Calculated properties

Compound	Space group	System	Method	Density of states within about 0.2 eV of the Fermi level [states/eV per atom]	Energy relative to the unstrained cell [meV/atom]	Mean in-plane stress, positive in tension [GPa]
NiAgPd2In2	P3m1	+1% biaxial strain in the (11-20) plane	HISS	0.302	1.459	1.604